Task: estimate the PBEsol result for the copper aluminum selenide CuAl2Se4 (I-42m, no. 121).
Answer: ΔEf -0.59 eV/atom

Q: What does r²SCAN give for titanium-site vanadium in MgAgAs-type TiPtGe (substitution level 1/8) (remark: doubtful: the run may have ended in a false, metastable or unconverged electronic or spin state)?
A: The substitutional energy is 1.72 eV.